Calculated properties

D019 YAl₃; r2SCAN; average atomic basin volume of yttrium from Bader analysis: 16.6 Å3; average atomic basin volume of aluminum from Bader analysis: 20.7 Å3
monoclinic TiAs₂ [C2/m]; r2SCAN; average atomic basin volume of titanium from Bader analysis: 10.2 Å3; average atomic basin volume of arsenic from Bader analysis: 21.1 Å3
hexagonal LaZnTl [P6₃/mmc]; r2SCAN; average atomic basin volume of lanthanum from Bader analysis: 24.6 Å3; average atomic basin volume of zinc from Bader analysis: 21.1 Å3; average atomic basin volume of thallium from Bader analysis: 32.9 Å3
Ag2CdSnBr6 [R3]; r2SCAN+rVV10; average atomic basin volume of silver from Bader analysis: 20.1 Å3; average atomic basin volume of cadmium from Bader analysis: 17.2 Å3; average atomic basin volume of tin from Bader analysis: 23.3 Å3; average atomic basin volume of bromine from Bader analysis: 34.2 Å3
orthorhombic Cs₃KS₄ [Immm]; r2SCAN+rVV10; average atomic basin volume of cesium from Bader analysis: 39.6 Å3; average atomic basin volume of potassium from Bader analysis: 22.2 Å3; average atomic basin volume of sulfur from Bader analysis: 34.8 Å3
Rb2NaAlSb2 [Ibam]; r2SCAN+rVV10; average atomic basin volume of rubidium from Bader analysis: 32.3 Å3; average atomic basin volume of sodium from Bader analysis: 10.5 Å3; average atomic basin volume of aluminum from Bader analysis: 11.5 Å3; average atomic basin volume of antimony from Bader analysis: 58.6 Å3
tetragonal Sr₂NiRh₄Sn₃ [P-4m2]; r2SCAN; average atomic basin volume of strontium from Bader analysis: 18.4 Å3; average atomic basin volume of nickel from Bader analysis: 16.1 Å3; average atomic basin volume of rhodium from Bader analysis: 23.0 Å3; average atomic basin volume of tin from Bader analysis: 21.7 Å3
tetragonal MgZr₄Pd₅ [P4/mmm]; r2SCAN; average atomic basin volume of magnesium from Bader analysis: 5.9 Å3; average atomic basin volume of zirconium from Bader analysis: 14.4 Å3; average atomic basin volume of palladium from Bader analysis: 23.5 Å3
monoclinic Cs₅AcO₄ [C2/m]; r2SCAN+rVV10; average atomic basin volume of cesium from Bader analysis: 37.1 Å3; average atomic basin volume of actinium from Bader analysis: 22.8 Å3; average atomic basin volume of oxygen from Bader analysis: 17.5 Å3
tetragonal Ca₂YAg [P4mm]; r2SCAN; average atomic basin volume of calcium from Bader analysis: 25.1 Å3; average atomic basin volume of yttrium from Bader analysis: 38.7 Å3; average atomic basin volume of silver from Bader analysis: 41.0 Å3
monoclinic AgSiTeO₆ [C2/c]; r2SCAN; average atomic basin volume of silver from Bader analysis: 15.3 Å3; average atomic basin volume of silicon from Bader analysis: 2.6 Å3; average atomic basin volume of tellurium from Bader analysis: 8.6 Å3; average atomic basin volume of oxygen from Bader analysis: 12.6 Å3
Ca5Cu2Sn [I4/mcm]; r2SCAN; average atomic basin volume of calcium from Bader analysis: 17.4 Å3; average atomic basin volume of copper from Bader analysis: 38.2 Å3; average atomic basin volume of tin from Bader analysis: 64.2 Å3
tetragonal ZrNbC₂ [P4/mmm]; r2SCAN; average atomic basin volume of zirconium from Bader analysis: 10.8 Å3; average atomic basin volume of niobium from Bader analysis: 11.6 Å3; average atomic basin volume of carbon from Bader analysis: 13.0 Å3
orthorhombic CaAuZn₂ [Cmcm]; r2SCAN; average atomic basin volume of calcium from Bader analysis: 14.2 Å3; average atomic basin volume of gold from Bader analysis: 28.3 Å3; average atomic basin volume of zinc from Bader analysis: 19.1 Å3
orthorhombic TiRuP [Pnma]; r2SCAN; average atomic basin volume of titanium from Bader analysis: 9.7 Å3; average atomic basin volume of ruthenium from Bader analysis: 16.1 Å3; average atomic basin volume of phosphorus from Bader analysis: 15.3 Å3
monoclinic Fe₂TcI₈ [C2/m]; r2SCAN+U+rVV10; average atomic basin volume of iron from Bader analysis: 15.6 Å3; average atomic basin volume of technetium from Bader analysis: 16.1 Å3; average atomic basin volume of iodine from Bader analysis: 45.1 Å3